Computed values

baddeleyite-type hafnium(IV) oxide, N_O–C_O center, most stable geometry for each charge state; r²SCAN (remark: not checked against measurements); Ω_rel for q = +1 with EF at the valence-band maximum 1.6 Å³; relaxation volume at charge +1, Fermi level at the bottom of the conduction band 2.5 Å³; sensitivity of the defect formation energy to biaxial tensile strain in the (001) plane, charge state +1, electron chemical potential at the VBM 48 meV/%; first derivative of the defect formation energy with respect to tensile strain, [100] uniaxial stress, q = +1, Fermi level pinned at the top of the valence band -15 meV/%
4H-SiC [P63mc], Cd on Si's site, in its lowest form at each charge; HSE06 (remark: not checked against measurements); Ω_rel for q = -1 with EF at the valence-band maximum 10.8 Å³; relaxation volume at charge -1, Fermi level at the bottom of the conduction band 10.4 Å³; sensitivity of the defect formation energy to biaxial tensile strain in the (001) plane, charge state -1, electron chemical potential at the VBM -220 meV/%; dE_f/dε for uniaxial stress ∥ [100] (ε > 0 in tension, q = -1, EF = E_VBM, min. over orientations) -125 meV/%; max ∂E_form/∂ε for [100] uniaxial stress, tension positive, maximum taken over orientations, charge state q = -1, εF = VBM -68 meV/%
diamond cubic elemental silicon [#227], Be_i center, most stable geometry for each charge state; r²SCAN; Ω_rel for q = +1 with EF at the valence-band maximum 4.9 Å³; relaxation volume at charge +1, Fermi level at the bottom of the conduction band 2.0 Å³; sensitivity of the defect formation energy to biaxial tensile strain in the (001) plane, charge state +1, electron chemical potential at the VBM -37 meV/%; dE_f/dε for uniaxial stress ∥ [110] (ε > 0 in tension, q = +1, EF = E_VBM, min. over orientations) -48 meV/%; max ∂E_form/∂ε for [110] uniaxial stress, tension positive, maximum taken over orientations, charge state q = +1, εF = VBM 13 meV/%